First-principles data

VMnRuCo [F-43m] / DFT (LDA) / total magnetic moment per atom 1.18 μB/atom
triclinic AgSe2O5 [P-1], neutral copper interstitial defect, 32-atom cell, from the pure elements / TM (remark: doubtful: it includes the strain energy of another functional's geometry) / E_f -0.22 eV
zinc-blende GaP [F-43m], Br substituting for P, 1 in 16 / DFT-PBEsol / theoretical width of the largest electronic gap close to EF 1.026 eV / theoretical HOMO-LUMO gap 0.000 eV [measured: undoped GaP (F-43m): band gap = 2.27 eV]
trigonal Mn2Ga2Si (0001) surface [P-3m1], 10.0 Å film / DFT-r2SCAN / nearest-neighbor distance averaged over all atoms 2.473 Å / slab thickness d between the centres of the outermost atoms 8.872 Å / shortest interatomic distance 2.354 Å